crystal; symmetry; case; method; remark; result
ThCr2Si2-type BaRh2As2; -; -; DFT-PBEsol; -; formation energy -0.8 eV per atom
alpha-Y; -; substitutional Sc impurity, 1-in-36 replacement; DFT-PBEsol; -; energy of substitution 0.1 eV
YSc2Pd3; P4/mmm; (110) surface, 4.7 Å film; HSEsol; doubtful: it includes the strain energy of another functional's geometry; surface energy γ 1.2 J m⁻²
HgB4O7; Pmn21, no. 31; Al substituting for B (site 2 of 2), 1-in-16 replacement; HSE12s; doubtful; theoretical largest spacing between adjacent energy levels near the Fermi level 3.781 eV
SrHf2N3; Immm; -; DFT (r2SCAN); -; average DOS within approximately ±0.4 eV of the Fermi level 0.252 states/eV per atom
VMo3; Immm, no. 71; (010) face, thickness t = 4.4 Å; hybrid DFT (HSE06); doubtful: it includes the strain energy of another functional's geometry; surface energy γ 3.2 J m⁻²
InAt3; C2/m, no. 12; Hg substituting for In, 1-in-8 replacement; rVV10; -; energy of substitution 1.4 eV
MgCd4S3Se2; R3m, no. 160; (11-20) face, thickness t = 4.2 Å; hybrid DFT (HSE06); -; surface energy γ 0.3 J m⁻²
MgCd3S2Se2; R3m, no. 160; neutral Mg monovacancy, simulation box of 32 atoms; DFT (r2SCAN); doubtful: the moment doesn't fit the electron count, so bands are partly filled on this k-mesh; "net magnetic moment of the simulation cell (spin only) 1.556 μ_B; maximum atom-resolved spin moment 0.326 μ_B"
B3AlNAsP2; Pm, no. 6; -; DFT (r2SCAN); -; theoretical band gap 0.3 eV
RbTlAu2I4; I222, no. 23; (001) face, thickness t = 13.0 Å; SCAN+rVV10; -; E_vac − E_CBM 3.2 eV
Hf2Zr2Al3; P6/mmm, no. 191; Ti substituting for Zr, 1-in-12 replacement; DFT (r2SCAN); -; energy of substitution 0.5 eV
La2Ni4GaSi3; P-4m2, no. 115; neutral Ni monovacancy (site 3 of 3), simulation box of 30 atoms; DFT (LDA); -; average DOS within approximately ±0.4 eV of the Fermi level 0.699 states/eV per atom
La4GeSb; P21/m, no. 11; (100) face, thickness t = 12.2 Å; HSEsol; -; average DOS within approximately ±0.2 eV of the Fermi level 0.613 states/eV per atom
chalcopyrite AgAlS2; I-42d, no. 122; Y substituting for Ag, 1-in-10 replacement; DFT (LDA); doubtful: the moment doesn't fit the electron count, so bands are partly filled on this k-mesh; "net magnetic moment of the simulation cell (spin only) 1.132 μ_B; maximum atom-resolved spin moment 0.536 μ_B"
CuSbSe; Pnma, no. 62; neutral Sb monovacancy, simulation box of 24 atoms; DFT (r2SCAN); -; "average displacement of first-nearest-neighbor atoms away from the defect site -0.108 Å; largest atomic shift in the host crystal 0.377 Å"
Ca2CuFeO3Se; P4/nmm; (100) surface, 5.7 Å film; hybrid DFT (HSE06); doubtful: it includes the strain energy of another functional's geometry; surface energy γ 0.9 J m⁻²
Au3SbBi2; Cmcm; (100) surface, 6.8 Å film; DFT-PBEsol; -; surface energy γ 0.6 J m⁻²
Fr3CsCuBr3; Amm2, no. 38; -; hybrid DFT (HSE06); -; theoretical band gap 2.6 eV
Ga2GeO5; Pnnm; V substituting for Ge, 1 in 4; hybrid DFT (HSE06); doubtful: differences from other cells or methods may come from unequal k-meshes, smearings or other settings; maximum atom-resolved spin moment 0.797 μ_B
Pb6Cd2TeSSe6; I4mm, no. 107; -; PET-OMAD-S (machine-learned potential); doubtful: the cell and its end members may not have kept one structure; E_mix (ref. Pb3CdSSe3 and Pb3CdTeSe3, both P4mm) 4.937 meV per atom
YSc2In3N6; Pmm2, no. 25; Cd substituting for In (site 1 of 3), 1-in-6 replacement; DFT (r2SCAN); -; energy of substitution 1.8 eV
MnCo2Ge; Fm-3m, no. 225; Cd substituting for Mn, x_Cd = 25%; DFT-PBEsol; -; "average DOS within approximately ±0.4 eV of the Fermi level 0.517 states/eV per atom; spin polarization near the Fermi level 41.47 %; net magnetic moment of the simulation cell (spin only) 15.03 μ_B; maximum atom-resolved spin moment 2.846 μ_B"
Ca6Pt5Au; Immm, no. 71; (001) face, thickness t = 14.7 Å; DFT (r2SCAN); -; average DOS within approximately ±0.2 eV of the Fermi level 0.189 states/eV per atom
Sn4GeSi3; P1, no. 1; -; SCAN; -; average DOS within approximately ±0.4 eV of the Fermi level 0.071 states/eV per atom
CoNi2Ga3; P4/mmm, no. 123; -; optPBE-vdW; doubtful: it includes the strain energy of another functional's geometry; formation energy -0.3 eV per atom
RbKAuP; Amm2, no. 38; neutral Au monovacancy, simulation box of 32 atoms; hybrid DFT (HSE06); -; "theoretical largest spacing between adjacent energy levels near the Fermi level 0.847 eV; theoretical E_gap (HOMO-LUMO) 0.191 eV; net magnetic moment of the simulation cell (spin only) 1 μ_B; maximum atom-resolved spin moment 0.292 μ_B"
CuGa2AsTe2; -; (100) film, around 10 Å in thickness, indices relative to the ordered structure's axes, outermost As exchanged for Sb; DFT-PBEsol; -; "average distance from each atom to its closest neighbor 2.505 Å; distance between the outermost atomic planes 9.019 Å; shortest interatomic distance between a substituted site and the remainder of the film 2.577 Å"
SiS; Cmc21; -; PBEsol+D3(BJ); -; theoretical band gap 0.0 eV
CuCrS2; R3m, no. 160; (11-20) face, thickness t = 6.9 Å; DFT (r2SCAN); doubtful: it includes the strain energy of another functional's geometry; surface energy γ 0.8 J m⁻²
Ba2SrSeO6; Fm-3m, no. 225; (110) face, thickness t = 5.9 Å; DFT (r2SCAN); -; surface energy γ 1.1 J m⁻²
Ti3NbC2N2; R3m; Si substituting for C (next to 6 Ti), 1 in 8; hybrid DFT (HSE06); -; average DOS within approximately ±0.4 eV of the Fermi level 0.275 states/eV per atom